Calculations on Bi2Sn2O5 (space group P21) with r2SCAN+rVV10 yield a formation energy from the elements of -1.49 eV per atom.
Calculations on Ba3YInSb4 (space group P-43n) with r2SCAN meta-GGA yield a formation energy from the elements of -1.09 eV per atom.
With r2SCAN meta-GGA, we obtain for SrZr2O5 (space group P-3) a formation energy from the elements of -3.44 eV per atom.
Calculations on Sb2B4O8(C2O4) (space group P21/c) with r2SCAN+rVV10 yield a formation energy from the elements of -1.90 eV per atom.
With r2SCAN meta-GGA, we obtain for MnS (space group Ibam) a formation energy from the elements of -1.01 eV per atom. As measured, MnS (amorphous) has a formation enthalpy of -51.1 kcal/mol (298 K, precipitated, pink).
With r2SCAN+rVV10, we obtain for CuBi3 (space group R-3m) a formation energy from the elements of 0.18 eV per atom.
With r2SCAN meta-GGA, we obtain for Ba3Sn4Ge2 (space group C2/m) a formation energy from the elements of -0.65 eV per atom.
Calculations on ordered AlTe0.5S2.5 (space group P3m1) with r2SCAN+rVV10 yield a formation energy from the elements of -0.71 eV per atom.
With r2SCAN meta-GGA, we obtain for Ca4SiO2 (space group P4/nmm) a formation energy from the elements of -2.01 eV per atom.
Calculations on La4Zn5P (space group P-3m1) with r2SCAN meta-GGA yield a formation energy from the elements of -0.53 eV per atom.
Calculations on B2O3 (boric oxide) (space group Pbcn) with r2SCAN meta-GGA yield a formation energy from the elements of -2.52 eV per atom. When B2O3 (phase not stated) is measured, the formation enthalpy is -1272.8 kJ/mol (298 K).
Calculations on ZnPtO2 (space group P42/mmc) with r2SCAN meta-GGA yield a formation energy from the elements of -0.87 eV per atom.
With r2SCAN meta-GGA, we obtain for CaPtOF2 (space group Pmm2) a formation energy from the elements of -2.66 eV per atom.
Calculations on CuGe12Si16P3 (space group P1) with r2SCAN meta-GGA yield a formation energy from the elements of 0.02 eV per atom.
Calculations on Ba2GaSe3 (space group C2) with r2SCAN meta-GGA yield a formation energy from the elements of -1.74 eV per atom.
With r2SCAN+rVV10, we obtain for Mg2(SO4)S (space group Pna21) a formation energy from the elements of -1.96 eV per atom.
With r2SCAN meta-GGA, we obtain for GdSc3O6 (space group Pc) a formation energy from the elements of -3.79 eV per atom.
With r2SCAN meta-GGA, we obtain for MoAgAsS (space group P63mc) a formation energy from the elements of -0.41 eV per atom.
With r2SCAN+rVV10, we obtain for Mg4(BN2)(CN2)2F (space group P21/m) a formation energy from the elements of -1.17 eV per atom.
Calculations on PtO2 (space group P-31m) with r2SCAN meta-GGA yield a formation energy from the elements of -0.52 eV per atom. In the lab, PtO2 (phase not stated) shows a formation enthalpy of -0.464 eV/atom (298 K).
With rev-vdW-DF2, we obtain for Sc2MnCo3 (space group P63/mmc) a formation energy from the elements of -0.35 eV per atom.
Calculations on BaY2TiO6 (space group R3) with r2SCAN meta-GGA yield a formation energy from the elements of -3.53 eV per atom.
Calculations on MnIrAl (space group P4/mmm) with r2SCAN meta-GGA yield a formation energy from the elements of -0.68 eV per atom.
With r2SCAN meta-GGA, we obtain for AgZn3O4 (space group P42/mnm) a formation energy from the elements of -1.17 eV per atom.
With r2SCAN meta-GGA, we obtain for K2IF (space group P4/nmm) a formation energy from the elements of -2.31 eV per atom.
With r2SCAN+rVV10, we obtain for ZnIn2SnSb4 (space group P-42c) a formation energy from the elements of -0.14 eV per atom.
With r2SCAN meta-GGA, we obtain for Mg2SiO4 (space group Pnma) a formation energy from the elements of -2.80 eV per atom. Measurements on it find a formation enthalpy of -2172 kJ/mol (orthorhombic, 298 K).
With r2SCAN meta-GGA, we obtain for Pa2Sn4O9 (space group C2/m) a formation energy from the elements of -2.44 eV per atom.
Calculations on HfAl4GeSb (space group P4/nmm) with r2SCAN meta-GGA yield a formation energy from the elements of -0.13 eV per atom.
Calculations on La2FeGe4 (space group Amm2) with DFT (PBEsol) yield a formation energy from the elements of -0.64 eV per atom.
Calculations on ZrFeSi (space group Pnma) with r2SCAN meta-GGA yield a formation energy from the elements of -0.70 eV per atom.
With r2SCAN+rVV10, we obtain for Zr2SiSe6 (space group P-3m1) a formation energy from the elements of -1.13 eV per atom.